Computed values

formula	symmetry	case	theory	result
orthorhombic ZrCuGe	Pnma, No. 62	-	GGA-PBEsol	bulk elastic modulus 150 GPa
rhombohedral Ba$_{3}$SeO$_{6}$	R$\bar{3}$, No. 148	-	a learned potential, on slabs that it relaxed and DFT didn't	Wulff-averaged surface energy from slabs optimized by a machine learning interatomic potential without DFT relaxation 0.69 J/m²; fractional contribution of the dominant facet family to the Wulff surface area, using MLFF-relaxed rather than DFT-relaxed slabs 57 %; Wulff shape flatness (MLIP-relaxed slabs, no DFT relaxation) 1; elongation of the Wulff construction from slabs optimized with a machine learning interatomic potential but not with DFT 1.33; Wulff shape sphericity (MLIP-relaxed slabs, no DFT relaxation) 0.91
orthorhombic ordered MgGe$_{0.5}$Si$_{0.5}$N$_{2}$	Pmn2$_{1}$, No. 31	ion: Cu, by: interstitial, directions: 1	a search for hops corrected in HSE06 (with a learned potential, which alone relaxed some or all structures)	HSE06-calculated migration energy E$_{m}$ of Cu_i along the easiest route 0.202 eV
tetragonal ordered AlSb$_{0.5}$As$_{0.5}$	I$\bar{4}$2d, No. 122	-	G₀W₀@r²SCAN (with r²SCAN's spin-orbit coupling added)	calculated difference between the direct and fundamental band gaps (G0W0+SOC) 0.00 eV